{"compound": "RbLa2TlSe4", "space_group": "P-6m2", "method": "revPBE0", "computed E_g (direct) [eV]": 3.945}
{"compound": "SrAg2Y", "space_group": "Fm-3m", "method": "WC", "formation energy [eV atom⁻¹]": -0.25}
{"compound": "MgGeP2", "space_group": "I-42d", "method": "HSE", "computed band gap [eV]": 2.13, "measured": "MgGeP2 (sphalerite, F-43m): band gap = 2.0 eV"}
{"compound": "AlB2-type tungsten diboride", "method": "HSE", "mean density of states in a window of roughly ±0.4 eV centred on E_F [states/eV per atom]": 0.364}
{"compound": "K2Au2ICl3", "space_group": "Cm", "method": "r²SCAN", "B_0 [GPa]": 8}
{"compound": "Zr2NbIn", "space_group": "P4/mmm", "method": "MACE-MPA-0 (machine-learned potential)", "modulus of rigidity (Hill average) [GPa]": 38.50, "Young's modulus (Voigt–Reuss–Hill average) [GPa]": 102.5, "C11 [GPa]": 133.3, "C12 [GPa]": 98.93, "C13 [GPa]": 78.20, "C33 [GPa]": 135.0}
{"compound": "Cd4MgTe5", "space_group": "Imm2", "method": "PET-MAD-S 1.6 (machine-learned potential)", "remark": "without LO-TO splitting", "highest Γ-point phonon frequency [1/cm]": 253}
{"compound": "VTi3C4", "space_group": "I4/mmm", "method": "mBEEF", "mean density of states in a window of roughly ±0.2 eV centred on E_F [states/eV per atom]": 0.296}
{"compound": "NiPtAg2O4", "space_group": "P2/m", "system": "+3% [010] uniaxial strain, lateral dimensions fixed", "method": "HSE", "computed E_g (direct) [eV]": 2.055, "strain energy [meV atom⁻¹]": 10.03, "uniaxial stress (+ tensile, − compressive) [GPa]": 8.172}
{"compound": "Cs3H2F", "space_group": "P-3m1", "method": "HSE06+BSE", "binding energy of the lowest Q = 0 exciton [eV]": 0.862, "E_opt (first bright exciton) [eV]": 3.083, "BSE refractive index at 589 nm": 1.908}
{"compound": "MgHgTe2", "space_group": "P-4m2", "system": "-0.5% biaxial strain in the (001) plane", "method": "vdW-DF3-opt1", "computed E_g (direct) [eV]": 0.546}
{"compound": "MgBe3H4F4", "space_group": "C2", "method": "GGA-PBEsol", "highest phonon frequency at q = 0 for the cell used in the calculation [1/cm]": 2044}
{"compound": "A15 vanadium-gallium", "space_group": "Pm-3n", "system": "(001) in-plane biaxial strain of +3%", "method": "HSE", "min. optical phonon freq. at Γ (imag. as negative) [1/cm]": 21.14}
{"compound": "LiTiRhGe", "space_group": "F-43m", "method": "DD-RSH-CAM", "computed E_g (direct) [eV]": 2.102}
{"compound": "Ag8CuNi", "space_group": "Cmmm", "system": "(001) in-plane biaxial strain of +1.5%", "method": "r²SCAN", "volume [Å³ per atom]": 16.1}
{"compound": "Zn5S4Se", "space_group": "I-4", "method": "GGA-PBEsol", "B_0 [GPa]": 76}
{"compound": "Ti2SiC", "space_group": "P6_3/mmc", "method": "OFR2", "mean density of states in a window of roughly ±0.2 eV centred on E_F [states/eV per atom]": 0.389}
{"compound": "HfPdCuGa2", "space_group": "I-4m2", "method": "GGA-PBEsol", "mean density of states in a window of roughly ±0.2 eV centred on E_F [states/eV per atom]": 0.669}
{"compound": "GeHfO3", "space_group": "R3m", "method": "LDA", "electron band mass [mₑ]": 0.63}
{"compound": "MgZn3Se3Te", "space_group": "P3m1", "system": "(11-20) in-plane biaxial strain of +1%", "method": "DD-r2SCANH", "computed E_g (direct) [eV]": 1.849}
{"compound": "Li4Ge4AsP3", "space_group": "R3m", "method": "r2SCAN+D3(BJ)", "remark": "doubtful: it includes the strain energy of another functional's geometry", "energy of mixing ΔE_mix (reference states: LiGeP and LiGeAs, both in space group R3m) [meV atom⁻¹]": 3.056}
{"compound": "K2MnI5Br", "space_group": "I4mm", "method": "PET-OMat-S (machine-learned potential)", "min. optical phonon freq. at Γ (imag. as negative) [1/cm]": -27.78}
{"compound": "RhSn2", "space_group": "Fm-3m", "method": "GGA-PBEsol", "B_0 [GPa]": 115}
{"compound": "PrHI2", "space_group": "P63/mmc", "method": "HSE06+D3(BJ)", "maximum atom-resolved spin moment [μ_B]": 1.979}